Calculated properties

RuCo2NiAl2 (P3m1), under an applied pressure of 7.5 GPa by r2SCAN → volume per atom 11 Å^3/atom